First-principles data

- CuNb2O6 in P-1, (100) face, thickness t = 7.3 Å: PBEsol (remark: not the ground state) γ_surf 0.68 J/m²
- CrI3 in R-3, atomically thin sheet, 2L: HSE06+D3(BJ) maximum site-projected spin moment 3.321 Bohr magnetons
- Au4Al3 in I4/mmm, neutral interstitial H, relative to the pure elements, supercell of 35 atoms: r²SCAN+SOC (remark: doubtful: it includes the strain energy of another functional's geometry) defect formation enthalpy ΔHf 1.02 eV
- PtAu in Cmmm, (100) face, thickness t = 6.9 Å: LDA γ_surf 2.48 J/m²
- La2Pd2Cu in Immm, (100) face, thickness t = 9.1 Å: PBEsol ⟨dNN⟩ 2.699 Å, height difference between the highest and lowest nuclei in the film 6.955 Å, minimum distance between any two atoms 2.547 Å
- NbFe2In in Fm-3m: PBEsol (remark: without LO-TO splitting) ω_max(Γ) 256 cm⁻¹
- LiZnCl3 in Cmc21, atomically thin sheet, 3L: HSE06+D3(BJ) ionization potential 8.72 eV
- hcp Al in P63/mmc, substitutional Au, on 1 of 36 sublattice sites: HSE06 (remark: doubtful: it includes the strain energy of another functional's geometry) substitutional energy -0.32 eV
- MgZrRh in P4/nmm, In substituting for Mg, 1 in 18: r²SCAN+SOC density of states within about 0.4 eV of the Fermi energy 0.567 states/eV per atom
- Ni6InSn in P-6m2, neutral Ni vacancy (site 2 of 2), 24-atom cell: HSE06 density of states within about 0.4 eV of the Fermi energy 0.525 states/eV per atom
- Sc3GaN4 in Pmmm: HSE06 calculated largest spacing between adjacent energy levels near the Fermi level 1.474 eV, calculated HOMO-LUMO gap 1.474 eV
- Cs2TeCl4I2 in I4/mmm, (101) surface, 6.3 Å film: r2SCAN calculated band gap Eg 2.49 eV
- CsKSiH6 in F-43m: r2SCAN harmonic mean of the directional hole effective masses 1.674 m0
- Na4TiO4 in P-1, neutral Na vacancy (site 3 of 4), 36-atom cell: r2SCAN total spin magnetic moment of the cell 1 Bohr magnetons, maximum site-projected spin moment 0.182 Bohr magnetons
- In3AlP2SbAs in Cm: LDA transverse elastic wave velocity in the polycrystal 2.501 km s⁻¹, elastic Debye temperature θD 279.6 K
- ScAl3Te6 in R3: r2SCAN K0 41 GPa